Computed values

Formula & Case & Method & Bond length from Si to the ligand's phenolic O [Å] & Bond length from Si to hydroxide [Å] \\
\hline
aqueous [Si(C6H5O)(OH)3] & tetrahedral, singlet, ligand bound by 1 phenolic O; ligand, in any protonation state: phenolate & B3LYP-D4/C-PCM with no outer waters & 1.641 & 1.630 \\